Calculated properties

Q: What does r2SCAN give for an In atom (neighbours O at 2.07, 2.19, 2.22, 2.27 and 2.35 Å; H at 1.83 Å; nearest metal In at 3.12 Å; 1.83 Å from the defect) at interstitial H (charge -1; as H on metal; nearest metals In at 1.8 Å, In at 2.1 Å, In at 2.4 Å, Zn at 3.0 Å and Zn at 3.1 Å) in amorphous In-Zn oxide (In:Zn = 2:1) (remark: such values missed their lab check, which had only other elements; a learned potential made the glass; usually not the lowest form at this charge)?
A: The quadrupole coupling C_Q of ¹¹⁵In is -294 MHz and the field-gradient asymmetry η is 0.26.

Q: What does LAK on r2SCAN geometries give for an In atom (bonded to 5 O; 3.23 Å from the defect) at interstitial H (charge -1; as a hydroxyl; nearest metals In at 2.6 Å, In at 2.7 Å, Ga at 2.7 Å, In at 2.8 Å and In at 3.0 Å) in non-crystalline In–Ga–Zn oxide with [In]:[Ga]:[Zn] = 2:1:2 (remark: such values missed their lab check, which had only other elements; a learned potential made the glass; it may ionize in a larger cell; metals trap two of the electrons, and in HSE06 such forms are almost never as stable as charge +1; includes a lasting rearrangement of the glass)?
A: The quadrupole coupling C_Q of ¹¹⁵In is -206 MHz.